Q: What does LDA give for TiMoTe$_{4}$ (P$\bar{6}$m2)?
A: The E$_{form}$ is -0.4 eV/atom.